DFT results

* ordered Sn0.5Ge0.5O2, 2D sheet, uniaxially strained by -1.6% along a shortest lattice vector: rigid-ion Morse (force field) lowest optical phonon frequency at Γ (imaginary shown as negative) 126.5 cm-1
* Ga2TeS in R-3m: PET-OMat-S (machine-learned potential) lowest optical phonon frequency at Γ (imaginary shown as negative) 42.11 cm-1
* VTi2ZrN4 in P2/m: PET-OMat-S (machine-learned potential) lowest optical phonon frequency at Γ (imaginary shown as negative) -43.77 cm-1
* PbCdSeTe in R3m, ε_[0001] = -0.8%, uniaxial: PET-OMat-S (machine-learned potential) lowest optical phonon frequency at Γ (imaginary shown as negative) 45.30 cm-1
* InBiFe2O6 in R3: CHGNet 0.3.0 (machine-learned potential) lowest optical phonon frequency at Γ (imaginary shown as negative) 100.2 cm-1
* Na2NiO2 in Immm, +1% uniaxial strain along [100]: LDA lowest optical phonon frequency at Γ (imaginary shown as negative) 148.8 cm-1
* Li2SbNbO6 in P4/mmm: GGA-PBEsol lowest optical phonon frequency at Γ (imaginary shown as negative) -222.1 cm-1
* ZnSnS2 in R-3m: PET-OMat-S (machine-learned potential) lowest optical phonon frequency at Γ (imaginary shown as negative) -82.57 cm-1
* carbon, 2D sheet, in-plane uniaxial ε = -0.5%, ⊥ shortest lattice translation: LDA lowest optical phonon frequency at Γ (imaginary shown as negative) 893.3 cm-1
* AgLiZnS2 in I-4m2: GGA-PBEsol lowest optical phonon frequency at Γ (imaginary shown as negative) -56.68 cm-1
* RuPdNiSi6 in Imm2: PET-OMat-S (machine-learned potential) lowest optical phonon frequency at Γ (imaginary shown as negative) 79.43 cm-1
* h-boron nitride, uniaxial [11-20] strain of -2.4%, laterally clamped: GFN1-xTB (tight binding) lowest optical phonon frequency at Γ (imaginary shown as negative) 18.12 cm-1
* t-tellurium: GGA-PBE lowest optical phonon frequency at Γ (imaginary shown as negative) 82.02 cm-1
* zinc-blende silicon carbide, -1% isotropic strain within the (001) plane: GGA-PBE lowest optical phonon frequency at Γ (imaginary shown as negative) 785.4 cm-1
* Sr2CaO3 in P-3m1, -1.2% biaxial strain in the (0001) plane: revPBE+D3 lowest optical phonon frequency at Γ (imaginary shown as negative) 102.2 cm-1
* gray selenium (Se), ε_[11-20] = -0.75%, uniaxial: PBE+D3(BJ) lowest optical phonon frequency at Γ (imaginary shown as negative) 126.1 cm-1
* cubic barium stannate in Pm-3m: PW91 lowest optical phonon frequency at Γ (imaginary shown as negative) 118.3 cm-1
* In2PAs in P-4m2, +3% biaxial strain in the (001) plane: revPBE lowest optical phonon frequency at Γ (imaginary shown as negative) 61.03 cm-1
* rock-salt hafnium carbide, ε_[001] = -2%, uniaxial: MACE-MPA-0 (machine-learned potential) lowest optical phonon frequency at Γ (imaginary shown as negative) 377.5 cm-1
* PdCoSi4 in P4/mmm, +2.25% isotropic strain within the (001) plane: GGA-PBEsol lowest optical phonon frequency at Γ (imaginary shown as negative) 140.3 cm-1
* wurtzite InP in P63mc: BLYP+D3 lowest optical phonon frequency at Γ (imaginary shown as negative) 47.24 cm-1
* CdZn2As2 in P-42m: SevenNet-0 (machine-learned potential) lowest optical phonon frequency at Γ (imaginary shown as negative) -73.25 cm-1
* ordered K0.5Li0.5S in P3m1: GGA-PBEsol lowest optical phonon frequency at Γ (imaginary shown as negative) -109.3 cm-1
* ordered Si0.5Ge0.25Sn0.25 in P3m1, (0001) biaxial strain, ε∥ = +2%, ε⊥ = 0: SevenNet-0 (machine-learned potential) lowest optical phonon frequency at Γ (imaginary shown as negative) 62.98 cm-1
* WTiO4 in Cmmm: GGA-PBE lowest optical phonon frequency at Γ (imaginary shown as negative) 148.1 cm-1
* MoSSe in P-3m1: optB88-vdW lowest optical phonon frequency at Γ (imaginary shown as negative) 25.82 cm-1
* B4 zinc oxide, uniaxial [0001] strain of +2.4%, laterally clamped: r²SCAN lowest optical phonon frequency at Γ (imaginary shown as negative) 94.21 cm-1
* CsLiWO4 in F-43m: AM05 lowest optical phonon frequency at Γ (imaginary shown as negative) -90.81 cm-1
* ordered Sn0.25Si0.75 in Fmm2: PET-MAD-S 1.6 (machine-learned potential) lowest optical phonon frequency at Γ (imaginary shown as negative) 112.5 cm-1
* rock-salt titanium carbide in Fm-3m, +3% isotropic strain within the (111) plane: r²SCAN lowest optical phonon frequency at Γ (imaginary shown as negative) 434.9 cm-1
* BiSbSTe2, 2D sheet, +1.5% in-plane biaxial strain: MACE-MPA-0+D3(BJ) (machine-learned potential) lowest optical phonon frequency at Γ (imaginary shown as negative) 39.28 cm-1
* WIrO4 in Pmmm: MACE-MPA-0 (machine-learned potential) (remark: doubtful: it relaxed to a cell whose proportions differ from the given one's by over 8%) lowest optical phonon frequency at Γ (imaginary shown as negative) 62.11 cm-1